rhombohedral BiFeO3 [R3c], Te substituting for Fe, 1 in 8 by r2SCAN+rVV10 => substitution energy E_sub 4.06 eV
Ca-Pd-Sn compound CaPd₂Sn [P6₃/mmc], (101̄0)-oriented surface, 11.8 Å thick layer by vdW-DF-C09 => E_vac − E_F 3.30 eV
Mg6S5Se [C2/m], (010) surface, 5.5 Å film by PBEsol => E_vac − E_CBM 4.01 eV
V-Ru-Fe-Pt compound VRuFePt [Pmmm], Vac_{V}⁰ defect, supercell size: 32 atoms by r²SCAN (remark: doubtful) => mean outward relaxation of the nearest neighbours around the defect -0.025 angstrom, displacement d_max of the most displaced host atom 0.124 angstrom